Calculated properties

Pt$_{12}$AgZn$_3$ (P4/mmm, tetragonal) by r²SCAN => DOS within ~0.4 eV of E$_F$ 0.743 states/eV per atom
BaPtP$_2$ (P2/m, monoclinic), neutral Ba monovacancy, 32-atom supercell by r2SCAN+SOC => DOS within ~0.4 eV of E$_F$ 0.269 states/eV per atom
LaScNi$_4$ (F$\bar{4}$3m, cubic), Hf-on-Sc substitution, 1-in-4 replacement by vdW-DF2 => DOS within ~0.4 eV of E$_F$ 0.737 states/eV per atom
Mg$_6$ZnInGa (P$\bar{6}$2c, hexagonal) by r²SCAN => DOS within ~0.4 eV of E$_F$ 0.360 states/eV per atom, mixing energy relative to Mg$_6$ZnGa$_2$ and Mg$_6$ZnIn$_2$ in the P$\bar{6}$2m structure 5.233 meV/atom
Mg$_5$LaAg$_4$ (P4/mmm, tetragonal), neutral La monovacancy, 40-atom supercell by r²SCAN => DOS within ~0.4 eV of E$_F$ 0.375 states/eV per atom
IrRh$_2$Zn (I4/mmm, tetragonal) by TM => DOS within ~0.4 eV of E$_F$ 0.824 states/eV per atom
Ag$_2$CuSn (Pmmn, orthorhombic) by PBEsol => DOS within ~0.4 eV of E$_F$ 0.272 states/eV per atom
Zr$_6$RhAs$_2$ (P31m, trigonal), neutral Zr monovacancy (13-fold site), 27-atom supercell by HSE06 => DOS within ~0.4 eV of E$_F$ 0.654 states/eV per atom